At the r2SCAN level, FeGdCaH₆ (F-43m, No. 216) shows an energy of formation of -0.55 eV per atom. At the r2SCAN level, Sn₂AcKO₆ (Cm, No. 8) shows an energy of formation of -2.35 eV per atom. At the r2SCAN+rVV10 level, SnBrF (Pnma) shows an energy of formation of -1.64 eV per atom. At the r2SCAN level, Rh₂KP₂ (I4/mmm, No. 139) shows an energy of formation of -0.85 eV per atom. At the HSE06 level, TaNaB₂O₆ (Cm, No. 8) shows an energy of formation of -2.61 eV per atom. According to r2SCAN, Na2Au8InAl7 (P1) has an energy of formation of -0.43 eV per atom. At the r2SCAN level, PtLaB (P2₁3, No. 198) shows an energy of formation of -0.82 eV per atom. According to r2SCAN, BiAuO2 (P21/m) has an energy of formation of -0.82 eV per atom. According to r2SCAN, GeHPO3·H2O (P1) has an energy of formation of -1.35 eV per atom. According to PBEsol, PbPt₃P (P4mm, No. 99) has an energy of formation of -0.38 eV per atom. At the r2SCAN+rVV10 level, SnTl₄S₃ (I4/mcm, No. 140) shows an energy of formation of -0.36 eV per atom. At the vdW-DF-cx level, TaSn₂S₂ (R-3m, No. 166) shows an energy of formation of -0.70 eV per atom. According to r2SCAN+rVV10, HgBiAgI₆ (C2, No. 5) has an energy of formation of -0.39 eV per atom. At the r2SCAN+rVV10 level, strontium nitride hydride (R-3m, No. 166) shows an energy of formation of -0.81 eV per atom. According to r2SCAN, Li5N2H2Br (I4/mmm) has an energy of formation of -0.77 eV per atom. According to r2SCAN+rVV10, CaHSeI (P3m1, No. 156) has an energy of formation of -1.24 eV per atom. According to r2SCAN, NaCs₂PO₄ (P2₁/m, No. 11) has an energy of formation of -2.38 eV per atom. At the r2SCAN level, TiHf₂Sb (I4/mcm, No. 140) shows an energy of formation of -0.41 eV per atom. According to LDA, InSc (P4/mmm, No. 123) has an energy of formation of -0.54 eV per atom. According to HSE06, CdBiO₂Br (Cmcm, No. 63) has an energy of formation of -1.08 eV per atom. At the r2SCAN level, InHBr₂ (Immm, No. 71) shows an energy of formation of -0.61 eV per atom. According to r2SCAN+rVV10, thorium titanate (P-31m, No. 162) has an energy of formation of -3.65 eV per atom. In experiments on ThTi2O6 (monoclinic (thorutite), C2/m), the formation enthalpy is -3095 kJ/mol (298 K). According to r2SCAN, SnInNi₃S₂ (R-3m, No. 166) has an energy of formation of -0.42 eV per atom. At the r2SCAN level, BiScO3 (Pnma) shows an energy of formation of -2.53 eV per atom. At the r2SCAN level, PbSi₅O₁₂ (C2/m, No. 12) shows an energy of formation of -2.40 eV per atom. At the LDA level, cesium tetrafluoroborate (F-43m, No. 216) shows an energy of formation of -3.23 eV per atom. Experimentally, CsBF4 (Pnma) has a formation enthalpy of -1887.8 kJ/mol, or -3.261 eV/atom (298 K). At the r2SCAN+rVV10 level, Ir₂Y₂LiI₂ (R-3m, No. 166) shows an energy of formation of -1.08 eV per atom. According to r2SCAN, Ti₂BaNa₂N₄ (I4₁/acd, No. 142) has an energy of formation of -1.14 eV per atom. At the r2SCAN level, AlAu₂Mg₂ (I4mm, No. 107) shows an energy of formation of -0.45 eV per atom. At the PBEsol level, SrCuSbF (P4/nmm) shows an energy of formation of -1.70 eV per atom. At the r2SCAN+rVV10 level, Sr₃RuC₄N₄ (P1, No. 1) shows an energy of formation of -0.59 eV per atom. At the HSE06 level, perovskite-type RbNbO3 (Amm2) shows an energy of formation of -2.51 eV per atom.